Formula & Symmetry & Theory & Energy of mixing from Sn3Ge4Si3 and Sn3Ge4C3 in the R3m structure [meV/atom] \\
\hline
Sn6Ge8Si5C & Pm & LDA & 11.08 \\